Calculated properties

Q: What does r²SCAN give for BaCaGe (Pnma)?
A: The shortest Ca–Ge bond length is 3.10 Å and the shortest Ba–Ge bond length is 3.39 Å.

Q: What does r2SCAN+rVV10 give for LaGaSe2 (C2)?
A: The shortest Ga–Se bond length is 2.52 Å and the shortest La–Se bond length is 3.06 Å.

Q: What does r²SCAN give for Nb$_3$AuC$_2$ (#194)?
A: The shortest Nb–C bond length is 2.14 Å and the shortest Nb–Au bond length is 2.91 Å.

Task: estimate the r²SCAN result for Pt$_2$Au$_3$ (#166).
Answer: distance between nearest gold atoms 2.85 Å and distance between nearest platinum atoms 2.85 Å

Q: What does r²SCAN give for Ba3Sr12La (P4/mmm)?
A: The shortest Sr–La bond length is 4.06 Å, the distance between nearest strontium atoms is 4.06 Å and the shortest Ba–Sr bond length is 4.19 Å.

Task: estimate the r²SCAN result for La$_5$Ge$_4$ (#62).
Answer: distance between nearest germanium atoms 2.69 Å and shortest La–Ge bond length 3.07 Å

Q: What does r2SCAN+rVV10 give for SrOs$_2$O$_8$ (#12)?
A: The shortest Os–O bond length is 1.73 Å and the shortest Sr–O bond length is 2.47 Å.

Q: What does r2SCAN+rVV10 give for monoclinic Sr2CeI6 (No. 12)?
A: The shortest Ce–I bond length is 3.26 Å and the shortest Sr–I bond length is 3.26 Å.

Task: estimate the r2SCAN+rVV10 result for Rb$_2$Au$_2$Se$_3$ (#15).
Answer: shortest Au–Se bond length 2.42 Å and shortest Rb–Se bond length 3.47 Å

Task: estimate the r²SCAN result for Pd$_2$Zn$_3$ (#166).
Answer: shortest Pd–Zn bond length 2.58 Å

Task: estimate the r²SCAN result for Sr$_4$Pd$_5$PtP$_6$ (#71).
Answer: distance between nearest phosphorus atoms 2.26 Å, shortest Pd–P bond length 2.40 Å, shortest Pt–P bond length 2.51 Å, shortest Sr–Pd bond length 3.13 Å and shortest Sr–P bond length 3.17 Å

Task: estimate the r²SCAN result for HfCoIrAl (F-43m).
Answer: shortest Co–Al bond length 2.68 Å, shortest Hf–Co bond length 2.68 Å and shortest Hf–Ir bond length 2.68 Å